Calculated properties

RPBE run on cubic RuAl (ruthenium aluminide) (Pm-3m), Al vacancy (V_{Al}) (remark: the same calculation in r2SCAN missed its lab check on diffusion in compounds; its lowest form is Ru vacancy plus Ru on Al's site; uses lower magnetic states in which it wasn't relaxed) finished: migration barrier Em = 2.54 eV, activation enthalpy of diffusion, ΔHf + ΔHm, at stoichiometry and 300 °C = 4.90 eV, energy of the migration saddle point above the unreconstructed defect configuration = 1.80 eV
r2SCAN meta-GGA run on hexagonal TaN (tantalum mononitride) (P-6m2), vacancy-mediated Ni diffusion, substitutional on the Ta site, paired with V_Ta (remark: not checked against measurements; a lower path may be missing; activation energies built on it missed their lab check) finished: migration energy in the (001) plane = 2.90 eV, upper-bound activation energy for migration in three dimensions = 4.00 eV, highest saddle-point energy for solute jumps, relative to the most stable solute–vacancy pair = 1.40 eV
HSE06 hybrid DFT run on diffusion of the pair of substitutional Ge and a vacancy on Si sites along the Σ5 (210)[001] symmetric tilt grain boundary in diamond-cubic Si, charge 0 (remark: not checked against measurements) finished: migration barrier along [001] = 2.34 eV, migration barrier along [1-20] = 2.38 eV, lowest activation energy for migration along the boundary minus that in the bulk = 1.73 eV, migration barrier in the easiest direction minus the bulk's, plus the segregation energy = -0.30 eV
r2SCAN meta-GGA run on orthorhombic NiSi (nickel monosilicide) (Pnma), vacancy-mediated Al diffusion, at a Si lattice site with a paired Si vacancy, cell axes ordered b < a < c (remark: not checked against measurements; an upper bound; activation energies built on it missed their lab check) finished: migration energy along [010] = 1.43 eV, upper-bound activation energy for migration in three dimensions = 1.55 eV, highest saddle-point energy for solute jumps, relative to the most stable solute–vacancy pair = 0.59 eV
optB86b-vdW on r²SCAN geometries run on cubic NiAl (nickel monoaluminide) (Pm-3m), vacancy-mediated Ti diffusion, substitutional on the Ni site, paired with V_Ni (remark: not checked against measurements; an upper bound; activation energies built on it missed their lab check) finished: migration energy for three-dimensional diffusion = 2.55 eV, highest saddle-point energy for solute jumps, relative to the most stable solute–vacancy pair = 1.41 eV
GGA-PBEsol run on V vacancy on Al/V-terminated D022 Al3V(112), without surface reconstruction (remark: the same calculation in r2SCAN missed its lab check on pure metals' adatoms; a lower path may exist; uses lower magnetic states in which it wasn't relaxed; this ideal face wouldn't be stable in equilibrium) finished: migration barrier along [11-1] = 4.45 eV
optB86b-vdW on r²SCAN geometries run on tetragonal TiAl3 (titanium trialuminide) (I4/mmm), vacancy-mediated Ag diffusion, substitutional on the Al site, paired with V_Al (remark: not checked against measurements; activation energies built on it missed their lab check) finished: migration energy in the (001) plane = 1.12 eV, upper-bound activation energy for migration in three dimensions = 1.72 eV, highest saddle-point energy for solute jumps, relative to the most stable solute–vacancy pair = 1.12 eV
HSE06 hybrid DFT run on bixbyite indium(III) oxide, Pt hopping between interstitial positions, path: the lowest for long-range travel, charge +2 (remark: depends on the cell's size; not checked against measurements) finished: migration barrier Em = 1.26 eV, activation volume for migration (positive when the barrier increases with pressure) = 8.5 Å³, minimum ∂Em/∂ε_biax over orientations, (001) plane, tensile strain positive = -142 meV/%, dE_m/dε for in-plane biaxial strain, (001) plane (ε > 0 in tension, max. over orientations) = -30 meV/%, min. dE_m/dε over orientations (uniaxial stress ∥ [110], tensile ε > 0) = -115 meV/%, highest change in migration barrier per unit tensile strain over all orientations, uniaxial stress along [110] = 95 meV/%
RPBE run on the La adatom on Si-terminated ThSi2-type LaSi2(001), ideal cut, lowest-energy termination (remark: the same calculation in r2SCAN missed its lab check on pure metals' adatoms; no saddle was resolved above the path's highest minimum; the saddle point is unconfirmed; this ideal face wouldn't be stable in equilibrium) finished: migration energy barrier ΔEm for the slower of two perpendicular axes in the surface plane = 0.43 eV, activation energy of diffusion, formation plus migration (along the slower of two perpendicular surface axes, stoichiometric crystal at 300 °C) = 2.34 eV, fast-axis migration energy (faster of two orthogonal surface axes) = 0.44 eV, activation energy of diffusion, formation plus migration (along the faster of two perpendicular surface axes, stoichiometric crystal at 300 °C) = 2.35 eV
RPBE run on diffusion of the Si self-interstitial along the (211) twin boundary in C11b MoSi2 (remark: not checked against measurements) finished: migration barrier along [1-20] = 0.87 eV, migration barrier along [21-5] = 0.87 eV, lowest activation energy for migration along the boundary minus that in the bulk = 0.48 eV, migration barrier in the easiest direction minus the bulk's, plus the segregation energy = -3.29 eV
RPBE run on Nb (niobium metal), N hopping between interstitial positions, path: the lowest for long-range travel (remark: an unconfirmed saddle) finished: migration barrier Em = 1.32 eV
GGA-PBEsol run on GaN (gallium(III) nitride), diffusion of the Ca_{Ga}-V_{Ga} complex, path: the lowest for long-range travel within one plane, charge -4 (remark: the pair may not be bound; not checked against measurements) finished: migration barrier Em = 2.01 eV